First-principles data

Task: estimate the transition-state theory on rev-vdW-DF2//r²SCAN+rVV10 result for the reaction MoCl5 → MoCl4* + Cl* at a full inhibitor layer of butanoic acid (bound by nPrCOOH → C4H7O2* + ½ H2; 5.6 per nm²) on TiN(100) (clean surface) (A = 1.78 nm², P = 10 Pa) (remark: not checked against measurements; a product has no bond to the surface, and might desorb; an unconfirmed saddle; each molecule is taken to wait as the bound ion; the adsorbed precursor is ionized, so this holds only at about one per cell; the product can fall back, so it assumes a further step that takes 1 s; with estimated vibrations).
Answer: log10 of the net rate per site in s⁻¹ at 250 °C, ignoring competing reactions -23.1, log10 of the net rate per site in s⁻¹ at 400 °C, ignoring competing reactions -21.2 and log10 of the net rate per site in s⁻¹ at 550 °C, ignoring competing reactions -20.1

Q: What does transition-state theory on ωB97M-V//r²SCAN+rVV10 give for the reaction C6H6N* + H* → aniline at a full inhibitor layer of aniline (bound by aniline + NH2* → C6H6N* + NH3; 3.8 per nm²) on (001)-oriented monoclinic HfO2 with an aminated surface of 3.8 NH2 bridges and 3.8 OH bridges per nm² (1.06 nm² supercell) (remark: r2SCAN+rVV10 missed its lab check on layers' densities and losses; the slab has a lower form)?
A: The log10 of the net rate per site in s⁻¹ at 150 °C, ignoring competing reactions is -2.9, the log10 of the net rate per site in s⁻¹ at 250 °C, ignoring competing reactions is 1.1, the log10 of the net rate per site in s⁻¹ at 350 °C, ignoring competing reactions is 3.8 and the log10 of the net rate per site in s⁻¹ at 450 °C, ignoring competing reactions is 5.7.